Computed values

Sc4CoAg2Ga in No. 166, same cell size and shape as Sc4CoCu2Ga by HSE06 → density of states within about 0.2 eV of the Fermi energy 0.480 states/eV per atom
Ba5AuZn4 in No. 123, uniaxial strain ε = -0.75% along [100] by PBEsol → density of states within about 0.2 eV of the Fermi energy 0.845 states/eV per atom, strain-induced change in total energy 0.145 meV/atom, applied uniaxial stress (σ > 0 for tension) -0.262 GPa